DFT results

DFT (r2SCAN) gives a neutral P vacancy (site 4 of 8) in In6GaAlP8 [R3m] (48-atom cell) a mean outward displacement of first-shell atoms from the defect site of -0.058 angstrom and a largest host-atom relaxation distance of 0.777 angstrom.
DFT-PBEsol predicts that neutral Gd on the Cu site in GdMn₄Cu₃O₁₂ [#204] (simulation box of 40 atoms) has a mean outward displacement of first-shell atoms from the defect site of 0.213 angstrom and a largest host-atom relaxation distance of 0.216 angstrom.